DFT results

barium platinum sulfide BaPt2S3 (P41212, tetragonal) / HSE / computed VBM–CBM gap: 2.07 eV
Sc5Ga3 (I4/mcm) / r2SCAN+rVV10 / volume: 20.6 Å³ per atom
Ba2La3Ti3NbO15 (P3c1, trigonal) / r²SCAN / rigidity modulus: 64 GPa / tensile modulus: 167 GPa
Zr6Rh7Ga16 intermetallic (Fm-3m, cubic) / r²SCAN / enthalpy of formation: -0.71 eV per atom
ordered Ba0.5Sr0.5O (R-3m, rhombohedral) / r²SCAN (remark: without LO-TO splitting) / maximum zone-center phonon frequency (no LO-TO splitting): 411 1/cm
Hf2CoCuSn2 intermetallic (P3m1, trigonal) / r²SCAN / B0: 127 GPa
ordered Sc0.25In0.75N (Cm, monoclinic) / a fit to the RPA's screening (on r2SCAN's bands) / screening parameter μ: 1.34 Å⁻¹
Ruddlesden–Popper Sr4Ti3O10, K_Sr / r2SCAN, against HSE06's band edges / donor transition level below the conduction band minimum: 2.81 eV / acceptor charge transition level referenced to the VBM: 0.55 eV / deepest defect transition level, from the nearer of the VBM and CBM: 0.55 eV / peak emission energy Eem of the defect: 2.11 eV / classical capture barrier: 1.31 eV
caledonite Pb5Cu2(CO3)(SO4)3(OH)6 / r²SCAN / density ρ: 5.62 g/cm³ / formation energy ΔEcp relative to the most competing phases: 0 meV/atom / atomisation energy per atom: 4.30 eV per atom; vs lab value: density 5.76 g/cm³ (caledonite, measured specific gravity)
niobium silicide Nb2Si (I4/mcm, tetragonal) / r²SCAN / mean formation energy of a set of vacancies: 2.78 eV
Fe3Ni20B6 (Fm-3m) / r²SCAN / largest atomic magnetic moment: 3.38 μ_B / Js: 0.61 T / absolute DOS spin polarization at EF: 16 % / energy of the lowest non-ferromagnetic order relative to the ferromagnetic state: 17 meV per magnetic atom
Hf2Ni3Al5 intermetallic (Cmc21, orthorhombic), (131) slab, non-spin-polarized / r²SCAN / specific surface energy: 2.12 J/m2
wurtzite-derived Mg2SbN3 / G0W0@r2SCAN (with r2SCAN's spin-orbit coupling added) / computed Eg^dir (G0W0+SOC): 3.09 eV / computed difference between the direct and fundamental band gaps (G0W0+SOC): 0.00 eV
layered perovskite Ca3Ti2O7 / G0W0@r2SCAN / computed direct–fundamental quasiparticle gap difference (G₀W₀, electron–hole interaction neglected): 0.06 eV
lead bismuth selenide Pb4Bi2Se7 (C2/m, monoclinic), Va_Bi^× / r2SCAN+rVV10 / total magnetic moment difference (cell with one vacancy minus perfect cell): 0.00 μ_B
cubic perovskite RbPaO3 / r2SCAN+rVV10 / rigidity modulus: 72 GPa / tensile modulus: 186 GPa
GdSb2O4I (P4/mmm, tetragonal) / r²SCAN / density ρ: 6.96 g/cm³ / formation energy ΔEcp relative to the most competing phases: 26 meV/atom / atomisation energy per atom: 4.73 eV per atom
Zr4MoZn3 intermetallic (Im-3m, cubic) / r²SCAN / density ρ: 7.38 g/cm³ / formation energy ΔEcp relative to the most competing phases: 32 meV/atom / atomisation energy per atom: 4.34 eV per atom / total DOS at the Fermi energy: 1.06 per eV per atom
lanthanum iridium oxide La6IrO12 (R-3, rhombohedral), (0001) slab / HSE06, as a correction to r2SCAN+rVV10 / ionization energy I from DFT-HSE06: 6.26 eV / HSE06 electron affinity of the most stable surface: 4.00 eV
magnesium nickel antimonide MgNiSb2 (P-3m1, trigonal), (10-10) slab, non-spin-polarized / r²SCAN / work function Φ: 4.38 eV
scandium vanadium molybdenum oxide ScVMoO7 (P-1, triclinic) / r2SCAN+U / B0: 73 GPa
rhenium nitride Re2N (P63/mmc, hexagonal) / GGA-PBEsol / rigidity modulus: 205 GPa / tensile modulus: 530 GPa
ordered CdTe0.25S0.75 (R3m, rhombohedral) / HSE06+D3 / total magnetic moment per atom: 0.00 μB per atom
Hf5MnZn4 intermetallic (P4/mmm, tetragonal) / r²SCAN / particle elongation (Gibbs–Wulff construction): 1 / degree of flatness of the equilibrium particle shape: 1.17 / weighted surface energy of the Wulff shape: 2.059 J/m2 / formation energy of a 5-nanometer particle: 0.069 eV per atom / ECS sphericity: 0.94